At the PET-MAD-S 1.6+D3(BJ) (machine-learned potential) level, W incorporated on the As sublattice in monoclinic Sb2AsS2 (C2/m, #12) (1 in every 6 substituted) shows a substitution energy of 3.55 eV. According to DFT (LDA), Au incorporated on the Pd sublattice in cubic TiPdNi4 (F-43m, #216) (1 in every 4 substituted) (remark: doubtful: it includes the strain energy of another functional's geometry) has a substitution energy of -0.04 eV. According to DFT (r2SCAN), Pt incorporated on the Ni sublattice in tetragonal Rb2NiBr4Cl2 (I4/mmm, #139) (1 in every 4 substituted) has a substitution energy of -0.62 eV. According to r2SCAN+rVV10, Ru substituting for Rh in C15 LuRh2 (Fd-3m) (1 in 16) has a substitution energy of 0.68 eV. At the PET-OMAD-S (machine-learned potential) level, Ag incorporated on the Zn sublattice (site 2 of 3) in orthorhombic Ca2Pt3PdZn4 (C222, #21) (1 in every 12 substituted) shows a substitution energy of 0.90 eV. According to DFT (r2SCAN), Pt substituting for Cr (site 2 of 3) in Cr2Se3 (P-31c) (1 in 16) has a substitution energy of 1.97 eV. According to HSE06+D3(BJ), Ga incorporated on the S sublattice (site 2 of 3) in monoclinic HfS3 (P21/m, #11) (1 in every 24 substituted) has a substitution energy of 1.80 eV. At the DFT (LDA) level, Cd substituting for In in AgInHfS4 (Imma) (1 in 4) (remark: doubtful: it includes the strain energy of another functional's geometry) shows a substitution energy of 1.01 eV.